substrate-free ZrO2 film with a thickness of 6 cation layers, cut parallel to the (100) plane of the polar Pca21 crystal, polar axis c, with 3 H2O taken up on each face per 26 Å² cell; LDA on r2SCAN+rVV10 geometries (remark: the same calculation in r2SCAN+rVV10 missed its lab check); surface energy σ (mean of both faces, relative to the crystal and free H2O at 0 K) -1.0 J m⁻²; mean H2O uptake energy per molecule, relative to the adsorbate-free film (negative if downhill) -1.486 eV
isolated slab with 8 metal-atom layers built from bulk P42/nmc HfO2 in the (100) orientation, indexed on a 3.6 × 3.6 × 5.2 Å cell, with 1 × (O replaced by 2 Cl) on each face per 37 Å² cell; r2SCAN+rVV10 (remark: not checked against measurements; it may have no barrier to the lower form; only metastable); surface energy σ (mean of both faces, relative to the crystal and free HCl and H2O at 0 K) 0.7 J m⁻²; ΔE vs. bulk m-phase (P21/c) and free HCl and H2O at 0 K 338.4 meV per cation; energy relative to the most stable structure found for this film 27 meV per cation; vacuum-level difference ΔE_vac between the two sides (absolute value) 0.00 eV
freestanding Hf0.5Zr0.5O2 membrane with (211) faces and 5 cation layers, derived from the antipolar orthorhombic Pbca polymorph, indexed on a 10.0 × 5.2 × 5.1 Å cell, Hf and Zr in alternate planes, with 8 H2O taken up on each face per 90 Å² cell; LDA on r2SCAN+rVV10 geometries (remark: the same calculation in r2SCAN+rVV10 missed its lab check); surface energy σ (mean of both faces, relative to the crystal and free H2O at 0 K) -0.7 J m⁻²; mean H2O uptake energy per molecule, relative to the adsorbate-free film (negative if downhill) -1.529 eV